Crystal  Case  Method  Remark  Alloy formation energy referenced to the corresponding Sn3GeS4Se4 and Sn3GeTe4Se4 sheets [meV atom⁻¹]
ordered Sn0.75Ge0.25Te0.75S0.25Se  atomically thin sheet  LDA  doubtful: the cell and its end members may not have kept one structure  0.905